Simulation summary

PBEsol ΔSCF on r2SCAN+rVV10 geometries run on bare MgO(100), surface Mg atom (bonded to 5 O, and to F of the adsorbate; level with the adsorbate-free surface's top heavy atom; one of 3 alike) beside intact adsorbed hexafluorobutadiene, coverage 0.71 per nm² (remark: its lab check passed, but had no case like this; at best metastable, as a reacted form is lower) finished: Mg 2p3/2 binding energy shift relative to the substrate peak = 0.91 eV